{"compound": "MoTe2", "system": "two-dimensional structure", "method": "r²SCAN", "mean in-plane Young's modulus of the sheet [N/m]": 82.13}